DFT results

* PuI2Cl (No. 71): r2SCAN+rVV10 quadrupole coupling size (Cl) 10.0 MHz, highest NQR line (Cl) 5.00 MHz
* Na3In3TeS8 (R-3m): r2SCAN quadrupole coupling size (In) 20.1 MHz, highest NQR line (In) 3.12 MHz, field gradient Vzz (Te) 0.063 ×10²¹ V/m², field gradient's asymmetry (Te) 0.00
* KCoZnH6 (No. 149): r2SCAN quadrupole coupling size (Co) 25.1 MHz, highest NQR line (Co) 5.39 MHz, field gradient Vzz (Zn) 9.79 ×10²¹ V/m², field gradient's asymmetry (Zn) 0.00, quadrupole coupling size (Zn) 28.9 MHz, highest NQR line (Zn) 8.66 MHz
* BaCuZn2 (R-3m): r2SCAN quadrupole coupling size (Cu) 17.4 MHz, highest NQR line (Cu) 8.71 MHz, field gradient Vzz (Zn) 8.03 ×10²¹ V/m², field gradient's asymmetry (Zn) 0.00, quadrupole coupling size (Zn) 23.7 MHz, highest NQR line (Zn) 7.11 MHz
* MgCr2B6 (No. 71): r2SCAN quadrupole coupling size (Cr) 12.5 MHz, highest NQR line (Cr) 6.35 MHz
* La5In2Ge (No. 55): r2SCAN quadrupole coupling size (Ge) 27.7 MHz, highest NQR line (Ge) 4.48 MHz
* Hf2Ni2Ga (No. 127): r2SCAN quadrupole coupling size (Ni) 22.7 MHz, highest NQR line (Ni) 12.0 MHz, field gradient Vzz (Ga) 6.49 ×10²¹ V/m², field gradient's asymmetry (Ga) 0.00, quadrupole coupling size (Ga) 26.8 MHz, highest NQR line (Ga) 13.4 MHz
* C12H9ClN4OS (No. 2): r2SCAN+rVV10 quadrupole coupling size (S) 36.1 MHz, highest NQR line (S) 20.0 MHz, field gradient Vzz (Cl) 35.5 ×10²¹ V/m², field gradient's asymmetry (Cl) 0.19, quadrupole coupling size (Cl) 70.2 MHz, highest NQR line (Cl) 35.3 MHz
* LaCu4Ga8 (I4/mmm): r2SCAN quadrupole coupling size (Cu) 9.50 MHz, highest NQR line (Cu) 5.00 MHz
* La4Ge2Sb (No. 122): r2SCAN quadrupole coupling size (Ge) 21.8 MHz, highest NQR line (Ge) 3.43 MHz, field gradient Vzz (Sb) 7.00 ×10²¹ V/m², field gradient's asymmetry (Sb) 0.00, quadrupole coupling size (Sb) 91.9 MHz, highest NQR line (Sb) 27.6 MHz
* Tl3Y3TiS8 (No. 166): r2SCAN+rVV10 quadrupole coupling size (Ti) 2.38 MHz, highest NQR line (Ti) 0.511 MHz
* LaRuSb2 (P4/nmm): r2SCAN+rVV10 quadrupole coupling size (Ru) 0.591 MHz, highest NQR line (Ru) 0.177 MHz
* Sc2Ni6B (No. 166): r2SCAN quadrupole coupling size (Ni) 6.40 MHz, highest NQR line (Ni) 3.39 MHz, field gradient Vzz (B) -0.26 ×10²¹ V/m², field gradient's asymmetry (B) 0.00, quadrupole coupling size (B) 0.252 MHz, highest NQR line (B) 0.126 MHz
* SrPdGa2 (No. 166): r2SCAN quadrupole coupling size (Pd) 80.4 MHz, highest NQR line (Pd) 24.1 MHz, field gradient Vzz (Ga) 6.95 ×10²¹ V/m², field gradient's asymmetry (Ga) 0.00, quadrupole coupling size (Ga) 28.7 MHz, highest NQR line (Ga) 14.4 MHz
* Hf2Pd2InBi (I-42d): r2SCAN quadrupole coupling size (In) 29.4 MHz, highest NQR line (In) 4.91 MHz, field gradient Vzz (Bi) 6.31 ×10²¹ V/m², field gradient's asymmetry (Bi) 0.00, quadrupole coupling size (Bi) 64.4 MHz, highest NQR line (Bi) 10.7 MHz
* SrAg2InS4 (No. 121): r2SCAN quadrupole coupling size (S) 18.1 MHz, highest NQR line (S) 9.13 MHz
* Sc3CrAl3Ge2 (No. 189): r2SCAN quadrupole coupling size (Cr) 8.82 MHz, highest NQR line (Cr) 4.42 MHz, field gradient Vzz (Al) -2.29 ×10²¹ V/m², field gradient's asymmetry (Al) 0.52, quadrupole coupling size (Al) 8.13 MHz, highest NQR line (Al) 2.33 MHz
* Bi(SO4)F (No. 12): r2SCAN quadrupole coupling size (S) 4.33 MHz, highest NQR line (S) 2.41 MHz, field gradient Vzz (F) 8.18 ×10²¹ V/m², field gradient's asymmetry (F) 0.33
* MnCoSn4 (No. 97): r2SCAN quadrupole coupling size (Co) 25.4 MHz, highest NQR line (Co) 5.45 MHz, field gradient Vzz (Sn) -10.5 ×10²¹ V/m², field gradient's asymmetry (Sn) 0.11
* CsRbKI3 (P21/m): r2SCAN+rVV10 quadrupole coupling size (Rb) 5.51 MHz, highest NQR line (Rb) 2.79 MHz, field gradient Vzz (K) 1.42 ×10²¹ V/m², field gradient's asymmetry (K) 0.22, quadrupole coupling size (K) 2.08 MHz, highest NQR line (K) 1.05 MHz
* Cs2Sc2ZrTe6 (No. 12): r2SCAN+rVV10 quadrupole coupling size (Sc) 3.84 MHz, highest NQR line (Sc) 0.823 MHz, field gradient Vzz (Zr) -1.38 ×10²¹ V/m², field gradient's asymmetry (Zr) 0.17, quadrupole coupling size (Zr) 5.87 MHz, highest NQR line (Zr) 1.75 MHz
* LaInBi2 (No. 123): r2SCAN+rVV10 quadrupole coupling size (In) 242 MHz, highest NQR line (In) 40.3 MHz, field gradient Vzz (Bi) 60.2 ×10²¹ V/m², field gradient's asymmetry (Bi) 0.00, quadrupole coupling size (Bi) 614 MHz, highest NQR line (Bi) 102 MHz
* YRhIr2B (No. 123): r2SCAN quadrupole coupling size (B) 0.373 MHz, highest NQR line (B) 0.187 MHz
* MgNiVO(PO4)2 (No. 62): r2SCAN+U quadrupole coupling size (Ni) 13.4 MHz, highest NQR line (Ni) 7.32 MHz, field gradient Vzz (V) 3.33 ×10²¹ V/m², field gradient's asymmetry (V) 0.33, quadrupole coupling size (V) 4.19 MHz, highest NQR line (V) 0.889 MHz
* La2Hf2O5S2 (No. 139): r2SCAN quadrupole coupling size (Hf) 926 MHz, highest NQR line (Hf) 198 MHz, field gradient Vzz (S) 0.64 ×10²¹ V/m², field gradient's asymmetry (S) 0.00, quadrupole coupling size (S) 1.08 MHz, highest NQR line (S) 0.539 MHz
* La2CoInGa (No. 123): r2SCAN quadrupole coupling size (Co) 153 MHz, highest NQR line (Co) 32.8 MHz, field gradient Vzz (In) -14.4 ×10²¹ V/m², field gradient's asymmetry (In) 0.00, quadrupole coupling size (In) 268 MHz, highest NQR line (In) 44.7 MHz
* Ta2Ir2AlSb (I-42d): r2SCAN quadrupole coupling size (Al) 0.748 MHz, highest NQR line (Al) 0.224 MHz, field gradient Vzz (Sb) 1.23 ×10²¹ V/m², field gradient's asymmetry (Sb) 0.00, quadrupole coupling size (Sb) 16.2 MHz, highest NQR line (Sb) 4.86 MHz
* V2MoZn (No. 123): r2SCAN quadrupole coupling size (Mo) 2.34 MHz, highest NQR line (Mo) 0.703 MHz, field gradient Vzz (Zn) -3.29 ×10²¹ V/m², field gradient's asymmetry (Zn) 0.00, quadrupole coupling size (Zn) 9.71 MHz, highest NQR line (Zn) 2.91 MHz
* La3ZnIn (No. 63): r2SCAN quadrupole coupling size (In) 23.2 MHz, highest NQR line (In) 3.85 MHz
* K3BiPu3Se8 (No. 166): r2SCAN+rVV10 quadrupole coupling size (Bi) 114 MHz, highest NQR line (Bi) 19.1 MHz
* SrCo2Zn3 (No. 191): r2SCAN quadrupole coupling size (Co) 12.5 MHz, highest NQR line (Co) 2.66 MHz, field gradient Vzz (Zn) 7.92 ×10²¹ V/m², field gradient's asymmetry (Zn) 0.31, quadrupole coupling size (Zn) 23.4 MHz, highest NQR line (Zn) 6.88 MHz
* KLiSnBr6 (P-31c): r2SCAN+rVV10 quadrupole coupling size (Br) 282 MHz, highest NQR line (Br) 142 MHz